- BaEu₂Ir₄Si₁₆ (No. 139): PBE+U V/N 18.4 Å³/atom
- Ti2GeSiO8 (C2/m): DFT-PBEsol V/N 9.5 Å³/atom